Computed values

Q: What does PBE0-D3(BJ) on r²SCAN+rVV10 geometries give for the reaction Ta-O + H2O → Ta-OH + H-O of one molecule with one Ta-O bond in amorphous Ta2O5 (at one 2.06 Å bond picked for a low transition state, with the attacked Ta bonded to 5 O, and the leaving O to 2 Ta at an angle of 139° to the bond) (remark: the same calculation in r2SCAN+rVV10 missed its lab check on reaction energies; a learned potential made the glass; other bonds change too; the search is unsure in glasses with a metal; the attacked bond doesn't fully break)?
A: The net reaction energy E_rxn (reference: molecule in vacuum and empty glass matrix, negative values favorable) is -0.37 eV.

Q: What does DFT-HSE06 give for the P_O defect in monoclinic gallium oxide (charge 0, spin 1/2, on the O site with 3 Ga at a mean 1.91 Å, about Cs symmetry, nucleus: Ga with 3 O at 1.83 to 1.84 Å and 1 P at 2.20 Å, 2.2 Å from the atom with the most spin) (remark: this charge is never the stable one; the isotropic part lacks core polarization)?
A: The isotropic hyperfine parameter a(⁶⁹Ga) is -54.5 MHz and the Ga-69 dipolar hyperfine constant A_dip (A∥ = A_iso + 2A_dip) is 4.25 MHz.